First-principles data

## Zr3Fe on amorphous ZrO2
r2SCAN results
remark: a learned potential made the glass; this method failed a lab check: effective work function on HfO₂
effective work function: 3.679 eV

## crystalline NbPt gate on amorphous ZrO₂
r2SCAN results
remark: a learned potential made the glass
work function of the parted electrode: 4.321 eV
unrelaxed work of separation: 3.468 J/m²

## Ni₃W gate on amorphous Al₂O₃
r2SCAN with HSE06 band edges results
remark: a learned potential made the glass; doubtful
hole barrier: 3.976 eV

## Cd3W on amorphous ZrO2
r2SCAN results
remark: a learned potential made the glass; this method failed a lab check: effective work function on HfO₂
effective work function: 3.877 eV

## Ba₂MgWO₆(111)/InGaO₃(0001) heterojunction
r2SCAN+rVV10 with HSE06 band edges results
valence offset (film less substrate): 2.96 eV
conduction offset (film less substrate): 3.95 eV

## tin substituted for aluminum or gallium at the interface between Al₀.₂₅Ga₀.₇₅N and the GaN(0001) substrate, sheet concentration of 2.85×10¹⁴ atoms/cm²
HSE06 results
segregation energy (from the interior of GaN): 0.03 eV
segregation energy (from the interior of Al0.25Ga0.75N): -0.07 eV
partition energy (inside Al0.25Ga0.75N less inside GaN): 0.09 eV

## Ta5Si3 on Si(111), with segregated Be
r2SCAN with HSE06 band edges results
remark: this method failed its lab check
electron barrier: 0.46 eV
hole barrier: 0.66 eV

## CeO₂(111) covered by HfH₂(101)
r2SCAN+rVV10 results
remark: this method failed a lab check: work of separation
work of separation: 1.93 J/m²

## monolayer GaSe on AuAl2(111)
r2SCAN+rVV10 with HSE06 band edges results
remark: this method failed a lab check: a barrier's change between two contacts, against spectra
electron barrier: 0.715 eV
hole barrier: 2.273 eV

## Cmcm ScGe2(010) on Cmc21 SrBi2Ta2O9(100)
r2SCAN+rVV10 with HSE06 band edges results
remark: this method failed a lab check: a barrier's change between two metals on one substrate
electron barrier: 0.87 eV
hole barrier: 2.86 eV

## Cr(110)/fluorite-type SrF₂(110)
r2SCAN+rVV10 results
remark: this method failed a lab check: a work of adhesion's change between two substrates
work of separation: 0.65 J/m²
work of adhesion (at most twice the metal's surface energy): 0.65 J/m²
contact angle: 142 degrees

## Fd-3m NdMg2(100) on I-42d CdGeAs2(101)
r2SCAN+rVV10 results
shortest distance across: 2.62 Å
interface dipole: -1.59 eV

## Mo0.5W0.5Se2 on PtSe2
HSE06 with r2SCAN's spin-orbit shift results
computed lower sheet's gap: 1.741 eV
computed upper sheet's gap: 1.759 eV

## Pm-3m SrMg(110) on P-4m2 InGaAs2(100) [zincblende (110)]
r2SCAN+rVV10 with HSE06 band edges results
remark: this method failed a lab check: a barrier's change between two metals on one substrate
electron barrier: 0.04 eV
hole barrier: 0.52 eV

## BeO(11-20) covered by RuSi(110)
r2SCAN+rVV10 results
work of separation: 0.59 J/m²
shortest distance across: 1.79 Å
interface dipole: 1.82 eV

## Cr₃C₂(001) covered by CuS(0001)
r2SCAN+rVV10 results
work of separation: 3.72 J/m²
shortest distance across: 2.19 Å
contact potential: -0.91 eV

## Zr(0001)/Ta-terminated ε-Fe2N-type Ta₂N(0001)
r2SCAN+rVV10 results
remark: this method failed its lab check
work of separation: 4.61 J/m²
work of adhesion (at most twice the metal's surface energy): 3.90 J/m²
contact angle: 0 degrees

## largely disordered Ir₃Sr gate on amorphous ZrO₂, with 4.5 O/nm² at the interface
r2SCAN with HSE06 band edges results
remark: a learned potential made the glass; doubtful
hole barrier: 3.65 eV

## Ca/CdZnTe₂(110) interface
r2SCAN results
interface energy: -3.11 J/m²

## Ga₀.₈₁₂₅Al₀.₁₈₇₅As/Ge, pseudomorphic on GaAs(110)
HSE06 + spin-orbit coupling results
remark: this method failed a lab check: barrier for electrons
electron barrier from the first layer into the second: -0.101 eV

## AgMg(110)/C(111) (diamond type)
r2SCAN+rVV10 results
spacing: 2.51 Å

## Al-doped MoSi₂(110)/Si(111) interface (Al on Si site), sheet concentration of 0.49×10¹⁴ atoms/cm²
r2SCAN results
remark: an idealized interface; this method failed its lab check
shift of the electron barrier (doped less clean): 0.04 eV

## ErSi/Si(100) interface, with interfacial S
r2SCAN with HSE06 band edges results
remark: this method failed its lab check; 4f levels left out
electron barrier: 0.29 eV
hole barrier: 0.82 eV

## Zn₂V₂O₇(021) covered by ZrGe(110)
r2SCAN+rVV10 results
remark: this method failed a lab check: work of separation
work of separation: 1.61 J/m²

## PtSn₄/AlGaN₂(0001) interface
r2SCAN results
interface energy: 1.27 J/m²

## Si₃Ge(112) [diamond structure (110)] covered by Co₂MnGe(110)
r2SCAN+rVV10 results
shortest distance across: 2.21 Å
interface dipole: -0.07 eV

## CuInS₂(101) covered by NbP(103)
r2SCAN+rVV10 results
remark: this method failed a lab check: work of separation
work of separation: 1.03 J/m²

## Nb₂B₃(010)/CuSbS₂(001) interface
r2SCAN+rVV10 with HSE06 band edges results
remark: this method failed a lab check: a barrier's change between two metals on one substrate
electron barrier: 0.85 eV
hole barrier: 0.79 eV

## 1L-PtSe₂/Sn(100) interface
r2SCAN+rVV10 results
unrelaxed work of separation: 0.492 J/m²
spacing: 2.977 Å
work function of the contact: 4.163 eV
change of vacuum level on adding the sheet: 0.629 eV

## P63mc CdSe(10-10) on I41/a HfGeO4(112)
r2SCAN+rVV10 results
work of separation: 0.48 J/m²
shortest distance across: 1.83 Å
interface dipole: 0.16 eV

## Mo/AlP(001) interface
r2SCAN with HSE06 band edges results
remark: this method failed a lab check: a barrier's change between two contacts on one III–V crystal; this method failed a lab check: a barrier's change between two nitrides or other such compounds on Si or Ge
electron barrier: 0.58 eV
hole barrier: 1.68 eV

## GaAs(110) covered by ScAlO₃(100)
r2SCAN+rVV10 results
work of separation: 0.52 J/m²
shortest distance across: 2.00 Å
interface dipole: -0.86 eV